DFT results

ordered Sc0.5Al0.5N (0 0 1) in I4_1/amd, slab thickness = 8.3 Å / PBEsol / surface energy σ: 1.6 J m-2
CoCu (1 0 0) in C2/m, slab thickness = 12.3 Å / EAM (force field) / surface energy σ: 1.7 J m-2